We ran LAK on r²SCAN geometries on a hydroxyl's H at interstitial H (charge -1; with two electrons trapped on metals) in amorphous In-Ga-Zn oxide (In:Ga:Zn = 1:1:4) (remark: such values missed their lab check, which had only other elements; a learned potential made the glass; most sites may ionize in a larger cell; some sites aren't minima in HSE06; some sites include a lasting rearrangement of the glass; most sites are probably less stable than at charge +1) and found that its arithmetic mean of the ²H C_Q magnitudes at 26 sites is 0.238 MHz, its minimum magnitude of the ²H quadrupolar coupling constant C_Q over 26 sites is 0.138 MHz, its largest ²H NMR quadrupolar coupling magnitude C_Q in a set of 26 sites is 0.313 MHz, its site-to-site variation in the absolute ²H quadrupole coupling constant C_Q (1σ, 26 sites) is 0.051 MHz, its unsigned quadrupolar coupling C_Q of the ²H nucleus, average of the 5 sites where its oxygen atom has bonds to 1 Ga and 2 Zn is 0.234 MHz and its unsigned quadrupolar coupling C_Q of the ²H nucleus, average of the 3 sites where its oxygen atom has bonds to 1 In and 1 Zn is 0.247 MHz.
We ran r²SCAN+rVV10 on one copper adatom on a 1×1 commensurate silver overlayer two atomic layers thick on Ru(0001) (remark: the adatom is metastable, as it's lower once it enters or rearranges the surface; the added element's arrangement is assumed) and found that its adatom–surface-atom exchange energy is -0.706 eV.
We ran HSE06 on r²SCAN+rVV10 geometries on a free-standing (001) film of 6 cation layers cut from tetragonal (P42/nmc) HfO2 (indexed on a 3.6 × 3.6 × 5.2 Å cell, at +3% biaxial strain, bare) (remark: not checked against measurements; it may have no barrier to the lower form; only metastable; the k-mesh can miss a band edge) and found that its ionisation energy I (mean of top and bottom faces) is 8.12 eV, its mean electron affinity of the two faces is 2.61 eV and its calculated electronic band gap (counting any surface states) is 5.51 eV.
When the nitrogen-nitrogen pair (N_O–N_O) in hexagonal La2O3 (charge +2, spin 1, on the O site with 6 La at a mean 2.73 Å and the O site with 4 La at a mean 2.39 Å, about Cs symmetry, nucleus: La with 5 O at 2.28 to 2.66 Å and 2 N at 2.47 to 3.04 Å, 3.04 Å from the atom with the most spin, mean of 2 alike) is calculated with PBEsol on HSE06 geometries, the ∫(ρ↑ − ρ↓) dV over the atom's Voronoi cell is 0.062 electrons.
We ran HSE06 on r²SCAN geometries on an O atom (bonded to 1 In, 1 Ga and 1 Zn; 2.92 Å from the defect) at an O vacancy holding one H (charge +1; as H on metal; the missing O was bonded to 2 Ga and 1 Zn; nearest metals Ga at 1.7 Å, Zn at 2.2 Å, Ga at 2.9 Å, Ga at 3.0 Å and Zn at 3.3 Å) in amorphous phase of In-Ga-Zn-O with 1:2:1 cation stoichiometry (remark: such values missed their lab check; a learned potential made the glass; includes a lasting rearrangement of the glass) and found that its ¹⁷O quadrupolar coupling constant C_Q is 5.45 MHz.
We ran LAK on r²SCAN geometries on a Ga atom (bonded to 4 O; 3.03 Å from the defect) at an O vacancy (charge +2; the missing O was bonded to 3 Ga; nearest metals Ga at 1.9 Å, Ga at 2.6 Å, Ga at 2.8 Å, Ga at 3.0 Å and Ga at 3.0 Å) in non-crystalline Ga-Zn oxide of metal composition Ga:Zn = 5:1 (remark: such values missed their lab check; a learned potential made the glass; includes a lasting rearrangement of the glass) and found that its gallium-71 quadrupolar coupling C_Q is 22.2 MHz.
We ran r²SCAN + transition-state theory with a kT/h prefactor on an O vacancy adjacent to the Ge(001)/GeO2 interface in model 2 (1.5 Å into the Ge from interface 1, total charge +1, reaction: Ge-H-Ge → Ge-Ge + H on a nearby anion) (remark: one path at one site in one model; the products have a lower arrangement; not checked against measurements) and found that its log10(k_reverse [s⁻¹]) at 125 °C, incl. ZPE is -2.6 and its log10(k_reverse [s⁻¹]) at 400 °C, incl. ZPE is 4.0.
We ran r²SCAN+rVV10 on a shorted metal/ferroelectric/metal capacitor with P4mm PbTiO3 (001) on SrO-ended SrRuO3(001) (bottom) and under SrO-ended SrVO3(001) (top) (17 cation planes thick, ending in TiO2, cubic perovskite SrRuO3 and cubic perovskite SrVO3 strained to fit the film, abrupt single-domain model, polarized away from the top interface, planes counted from the interface that the polarization points away from) (remark: not checked against measurements) and found that its polar cation–anion offset (out of plane, cation plane no. 13) is 0.23 Å, its polar cation–anion offset (out of plane, cation plane no. 14) is 0.28 Å, its polar cation–anion offset (out of plane, cation plane no. 15) is 0.22 Å, its polar cation–anion offset (out of plane, cation plane no. 16) is 0.27 Å and its polar cation–anion offset (out of plane, cation plane no. 17) is 0.18 Å.